{"compound": "TiF4 adsorbed on amorphous SiO2 with 4.1 OH per nm²", "system": "coverage 0.69 per nm², intact", "method": "r2SCAN+rVV10", "remark": "one small patch, and a learned potential made the glass; the surface is metastable, as it has a lower form", "shortest bond from adsorbate Ti to surface O [Å]": 2.21, "closest H···F hydrogen-bonding contact, surface O-H as donor [Å]": 1.89, "largest change in Ti–F bond distance upon adsorption [Å]": 0.119}
{"compound": "amorphous InGaZnO4 of low density (5.24 g/cm³)", "system": "In atom (bonded to 5 O; 3.52 Å from the defect) at an O vacancy (charge +2; the missing O was bonded to 1 Ga and 3 Zn; nearest metals Zn at 1.8 Å, Ga at 2.0 Å, Zn at 2.8 Å, Zn at 2.8 Å and In at 3.5 Å)", "method": "r²SCAN", "remark": "not checked against measurements; a learned potential made the glass; includes a lasting rearrangement of the glass; without the cell's charged background, about 0.2 eV higher per unit of positive charge; with the core hole its sign may differ", "initial-state In 1s core-level binding energy shift relative to the In average in the defect-free film [eV]": -0.23, "In 1s binding energy shift without final-state effects, relative to the same atom in the absence of the defect [eV]": -0.19}
{"compound": "the gas-phase silylation WH2Cp2 + SiH4 → WH2(SiH3)Cp + CpH", "method": "ωB97M-V//ωB97X-D3(BJ)", "remark": "not checked against measurements; strong spin-orbit coupling is left out", "ΔHTS (298 K, singlet, step 2 of 2, vs. separated reactants) [kJ/mol]": 154.9}
{"compound": "reaction 2 Ni(CH2CHCH2)2(g) + 3 Al(CH3)3(g) → Ni2Al3(s) + 21/2 C2H2(g) + 13 H2(g)", "method": "RPBE//rev-vdW-DF2", "remark": "this method missed its lab check, putting depositions too far uphill", "electronic contribution to the reaction energy [eV]": 22.82, "ΔrG at 200 °C, pi = 1 bar for every gas [eV]": 8.92, "ΔrG at 300 °C, pi = 1 bar for every gas [eV]": 6.62, "ΔrG at 400 °C, pi = 1 bar for every gas [eV]": 4.29}